DFT results

According to DFT (r2SCAN), BaCr2P2 [I4/mmm, No. 139] has a maximum local magnetic moment of 2.80 μB, a saturation magnetization of 0.00 T, a Fermi-level spin polarization magnitude of 0.00 % and an energy change from FM to the most stable non-FM ordering of -129 meV per magnetic atom.
According to DFT (r2SCAN), Mg2Fe3Si3N8 [C2, No. 5] (remark: the magnetic order is undecided) has a maximum local magnetic moment of 3.27 μB, a saturation magnetization of 0.27 T, a Fermi-level spin polarization magnitude of 100 % and an energy change from FM to the most stable non-FM ordering of -324 meV per magnetic atom.
At the DFT (r2SCAN) level, Ba2Ta5Nb9WO32 [P1] (remark: the magnetic order is undecided) shows a maximum local magnetic moment of 0.55 μB and a saturation magnetization of 0.04 T.
At the DFT (r2SCAN) level, Co3RuB5 [Cm] (remark: the magnetic order is undecided) shows a maximum local magnetic moment of 0.76 μB, a saturation magnetization of 0.27 T, a Fermi-level spin polarization magnitude of 41 % and an energy change from FM to the most stable non-FM ordering of 4 meV per magnetic atom.